r2SCAN gives Ca$_5$Al$_2$P$_6$ in Pbam, No. 55 an E$_{form}$ of -1.21 eV/atom.
r2SCAN gives ScCo$_6$Zn$_6$ in Immm, No. 71 an E$_{form}$ of -0.13 eV/atom.
r2SCAN predicts that Sr$_3$Pd$_3$Al$_2$ in Pnma, No. 62 has an E$_{form}$ of -0.68 eV/atom.
r2SCAN predicts that α-silver metavanadate has an E$_{form}$ of -1.85 eV/atom.
r2SCAN predicts that YAl$_6$Si$_{18}$O$_2$N$_{30}$ in P1, No. 1 has an E$_{form}$ of -1.39 eV/atom.
r2SCAN predicts that ScPdZnGa in F$\bar{4}$3m, No. 216 has an E$_{form}$ of -0.64 eV/atom.
r2SCAN predicts that beta-caesium sulphate has an E$_{form}$ of -2.04 eV/atom. As measured, Cs2SO4 (Pnma) has a formation enthalpy of -1442.6 kJ/mol, or -2.136 eV/atom (II, 298.15 K, solution calorimetry).
r2SCAN+U+rVV10 predicts that K$_2$MnBr$_4$Cl$_2$ in I4/mmm, No. 139 has an E$_{form}$ of -1.40 eV/atom.
r2SCAN+U+rVV10 predicts that KBiCuCl$_6$ in C2, No. 5 has an E$_{form}$ of -1.24 eV/atom.
r2SCAN predicts that W4Al11 in P-1 has an E$_{form}$ of -0.14 eV/atom.
r2SCAN gives Ba2CoAgN in P4/mmm an E$_{form}$ of -0.40 eV/atom.
r2SCAN predicts that Ni$_7$GaP$_2$ in I4/mmm, No. 139 has an E$_{form}$ of -0.46 eV/atom.
r2SCAN gives LaPdGe$_2$ in Immm, No. 71 an E$_{form}$ of -0.85 eV/atom.
r2SCAN predicts that ScHf3Ge4 in Pm has an E$_{form}$ of -0.73 eV/atom.
r2SCAN+rVV10 predicts that Mg2P2Se6 in R-3 has an E$_{form}$ of -0.73 eV/atom.
r2SCAN gives K$_3$Cu$_3$As$_2$ in R$\bar{3}$m, No. 166 an E$_{form}$ of -0.39 eV/atom.
r2SCAN+U gives Nd$_2$MgFeO$_6$ in P2$_1$/c, No. 14 an E$_{form}$ of -2.94 eV/atom.
r2SCAN+rVV10 gives Rb$_6$BaCl$_8$ in Fm$\bar{3}$m, No. 225 an E$_{form}$ of -2.39 eV/atom.
r2SCAN predicts that PdPtGe2 in Pmn21 has an E$_{form}$ of -0.46 eV/atom.
r2SCAN+rVV10 predicts that Rb$_2$HgBr in Cmcm, No. 63 has an E$_{form}$ of -1.06 eV/atom.
r2SCAN+rVV10 predicts that K$_3$Tb$_2$BiTe$_6$ in C2/m, No. 12 has an E$_{form}$ of -1.35 eV/atom.
r2SCAN predicts that Ba$_4$Sr$_4$Cu$_7$CoO$_{24}$ in Cm, No. 8 has an E$_{form}$ of -1.54 eV/atom.
r2SCAN predicts that Rb2KNpO5 in Immm has an E$_{form}$ of -2.38 eV/atom.
r2SCAN predicts that Y$_3$Ir$_4$Ge$_{13}$ in Pm$\bar{3}$n, No. 223 has an E$_{form}$ of -0.51 eV/atom.